rhombohedral Mo16V16O87Se (R3m, rhombohedral) by r²SCAN+rVV10 => net magnetization 0.0 μ_B/atom